Calculated properties

Crystal  Method  Remark  Result
F-43m InAs(110) on Fm-3m PbTe(100)  r2SCAN+rVV10  -  work of separation 0.346 J/m²; shortest distance across 2.96 Å; interface dipole 0.174 eV
P3121 Te(10-10) on Cmcm InVO4(010)  r2SCAN+rVV10  -  work of separation 0.461 J/m²; shortest distance across 2.97 Å; interface dipole -1.19 eV
W(110) bonded to Sc2Si2O7(111)  r2SCAN+rVV10  this method failed a lab check: a work of adhesion's change between two substrates  work of separation 1.54 J/m²; work of adhesion (at most twice the metal's surface energy) 1.54 J/m²; contact angle 127 degrees
ZnTe(110) (F-43m)/AlF3(11-20) (R-3c) stack  r2SCAN+rVV10 with HSE06 band edges  -  valence offset (film less substrate) 7.16 eV; conduction offset (film less substrate) -1.55 eV